{"formula": "SiP", "sg": "R-3m", "case": "-2% equibiaxial strain in (0001)", "xc": "BLYP+D3", "energy relative to the unstrained cell [meV/atom]": 10.26, "mean in-plane stress, positive in tension [GPa]": -3.850}
{"formula": "Y3ScO6", "sg": "R-3", "case": "uniaxial [11-20] strain of -2%", "xc": "DFT (PBEsol)", "energy relative to the unstrained cell [meV/atom]": 3.294, "uniaxial stress, positive in tension [GPa]": -3.788}
{"formula": "dolomite CaMgC2O6", "sg": "R-3", "case": "+0.5% uniaxial strain along [0001]", "xc": "vdW-DF3-opt1", "energy relative to the unstrained cell [meV/atom]": 0.046, "uniaxial stress, positive in tension [GPa]": 0.428}
{"formula": "MgZn2SSe2", "sg": "I-4m2", "case": "+3% biaxial strain in the (100) plane, other dimensions held", "xc": "DFT (PBEsol)", "energy relative to the unstrained cell [meV/atom]": 16.76, "mean in-plane stress, positive in tension [GPa]": 3.884}
{"formula": "CdHg3Te4", "sg": "I-42m", "case": "+6.75% shear, axes [001] and [110]", "xc": "Stillinger-Weber (force field)", "energy relative to the unstrained cell [meV/atom]": 9.067, "shear stress [GPa]": 1.270}
{"formula": "Hf2GeS4Se2", "sg": "Cm", "case": "uniaxial ε_[010] = -1.5%, ε⊥ = 0", "xc": "vdW-DF", "energy relative to the unstrained cell [meV/atom]": 2.124, "uniaxial stress, positive in tension [GPa]": -1.809}
{"formula": "MgZnO2", "sg": "P4/mmm", "case": "uniaxial [110] strain of -3%", "xc": "r2SCAN meta-GGA", "energy relative to the unstrained cell [meV/atom]": 6.192, "uniaxial stress, positive in tension [GPa]": -7.276}
{"formula": "gupeiite (Fe3Si)", "case": "uniaxial [001] strain of -0.8%", "xc": "HISS", "remark": "doubtful", "energy relative to the unstrained cell [meV/atom]": -85.33, "uniaxial stress, positive in tension [GPa]": 9.403}
{"formula": "Si3Ge7", "sg": "R3m", "case": "-1% equibiaxial strain in (0001)", "xc": "r²SCAN+SOC", "energy relative to the unstrained cell [meV/atom]": 2.762, "mean in-plane stress, positive in tension [GPa]": -2.055}
{"formula": "SnGe7C2", "sg": "I-4m2", "case": "+2% equibiaxial strain in (100)", "xc": "vdW-DF-cx", "energy relative to the unstrained cell [meV/atom]": 6.810, "mean in-plane stress, positive in tension [GPa]": 1.735}
{"formula": "AlN", "case": "+4.5% shear, axes [1-100] and [11-20]", "xc": "PET-OMat-S (machine-learned potential)", "energy relative to the unstrained cell [meV/atom]": 8.333, "shear stress [GPa]": 5.570}
{"formula": "SnGe3Si6", "sg": "R3m", "case": "+2.4% biaxial strain in the (0001) plane, other dimensions held", "xc": "MACE-MPA-0 (machine-learned potential)", "energy relative to the unstrained cell [meV/atom]": 13.40, "mean in-plane stress, positive in tension [GPa]": 3.755}
{"formula": "orthorhombic RuB2", "case": "+1.5% shear, axes [001] and [100]", "xc": "PET-OMat-S (machine-learned potential)", "energy relative to the unstrained cell [meV/atom]": 0.815, "shear stress [GPa]": 1.820}
{"formula": "GaPbIO6", "sg": "P312", "case": "-0.5% equibiaxial strain in (0001)", "xc": "DFT (PBEsol)", "energy relative to the unstrained cell [meV/atom]": 0.548, "mean in-plane stress, positive in tension [GPa]": -1.271}
{"formula": "Na2Pb2S3", "sg": "C2/m", "case": "uniaxial [001] strain of +0.75%", "xc": "r²SCAN+rVV10+SOC", "energy relative to the unstrained cell [meV/atom]": 0.124, "uniaxial stress, positive in tension [GPa]": 0.190}
{"formula": "CsRbHCl", "sg": "R3m", "case": "-0.8% equibiaxial strain in (0001)", "xc": "DFT-LDA", "energy relative to the unstrained cell [meV/atom]": 0.247, "mean in-plane stress, positive in tension [GPa]": -0.160}
{"formula": "SrBi2O4", "sg": "C2/m", "case": "+2% uniaxial strain along [001], other dimensions held", "xc": "rVV10", "energy relative to the unstrained cell [meV/atom]": 0.895, "uniaxial stress, positive in tension [GPa]": 0.742}
{"formula": "Sr2ZnO3", "sg": "Pnma", "case": "+2% biaxial strain in the (100) plane", "xc": "rigid-ion Morse (force field)", "energy relative to the unstrained cell [meV/atom]": 4.599, "mean in-plane stress, positive in tension [GPa]": 2.447}
{"formula": "wurtzite GaP", "sg": "P63mc", "case": "-2.25% biaxial strain in the (11-20) plane, other dimensions held", "xc": "DFT (PBEsol)", "energy relative to the unstrained cell [meV/atom]": 15.11, "mean in-plane stress, positive in tension [GPa]": -5.239}
{"formula": "Na3WO3F3", "sg": "R3", "case": "uniaxial [0001] strain of -1.2%", "xc": "PET-MAD-S 1.6 (machine-learned potential)", "energy relative to the unstrained cell [meV/atom]": 0.340, "uniaxial stress, positive in tension [GPa]": -0.716}
{"formula": "In2Ga2N3As", "sg": "Pmm2", "case": "+1.2% equibiaxial strain in (010)", "xc": "GFN1-xTB (tight binding)", "energy relative to the unstrained cell [meV/atom]": 2.042, "mean in-plane stress, positive in tension [GPa]": 1.606}
{"formula": "BaPdCuGa", "sg": "R3m", "case": "-1.5% equibiaxial strain in (0001)", "xc": "PET-OMAD-S (machine-learned potential)", "energy relative to the unstrained cell [meV/atom]": 4.288, "mean in-plane stress, positive in tension [GPa]": -1.977}
{"formula": "AlSb", "sg": "P42/mnm", "case": "uniaxial [110] strain of -1.5%", "xc": "DFT-LDA", "energy relative to the unstrained cell [meV/atom]": 0.996, "uniaxial stress, positive in tension [GPa]": -0.695}
{"formula": "Co7Al", "sg": "Fm-3m", "case": "uniaxial ε_[001] = +1.5%, ε⊥ = 0", "xc": "MEAM (force field)", "energy relative to the unstrained cell [meV/atom]": 2.104, "uniaxial stress, positive in tension [GPa]": 3.725}
{"formula": "Th3P4-type Hf3N4", "case": "uniaxial [110] strain of -1.5%", "xc": "r2SCAN meta-GGA", "energy relative to the unstrained cell [meV/atom]": 2.402, "uniaxial stress, positive in tension [GPa]": -5.003}
{"formula": "NiAs-type MgSe", "sg": "P63/mmc", "case": "+2% equibiaxial strain in (0001)", "xc": "MACE-MPA-0 (machine-learned potential)", "energy relative to the unstrained cell [meV/atom]": 7.191, "mean in-plane stress, positive in tension [GPa]": 2.645}
{"formula": "AgBiOTe", "sg": "P4/nmm", "case": "+2.25% shear, axes [001] and [110]", "xc": "r2SCAN meta-GGA", "energy relative to the unstrained cell [meV/atom]": 0.718}
{"formula": "Ca4AuCu", "sg": "I422", "case": "+2% equibiaxial strain in (001), other strain components zero", "xc": "SevenNet-0 (machine-learned potential)", "energy relative to the unstrained cell [meV/atom]": 6.222, "mean in-plane stress, positive in tension [GPa]": 1.637}
{"formula": "wurtzite CdS", "sg": "P63mc", "case": "uniaxial [11-20] strain of -1%", "xc": "vdW-DF-C09", "energy relative to the unstrained cell [meV/atom]": 0.291, "uniaxial stress, positive in tension [GPa]": -0.405}
{"formula": "SrMg2As2", "sg": "P-3m1", "case": "+4.5% uniaxial strain along [0001], other dimensions held", "xc": "PET-OMAD-S (machine-learned potential)", "energy relative to the unstrained cell [meV/atom]": 11.98, "uniaxial stress, positive in tension [GPa]": 3.406}
{"formula": "GaAs", "sg": "P42/mnm", "case": "+2.4% equibiaxial strain in (001)", "xc": "r2SCAN meta-GGA", "energy relative to the unstrained cell [meV/atom]": 11.18, "mean in-plane stress, positive in tension [GPa]": 3.034}
{"formula": "LiSO3F", "sg": "C2/m", "case": "-1.5% equibiaxial strain in (001)", "xc": "CHGNet 0.3.0+D3(BJ) (machine-learned potential)", "energy relative to the unstrained cell [meV/atom]": 0.755, "mean in-plane stress, positive in tension [GPa]": -0.694}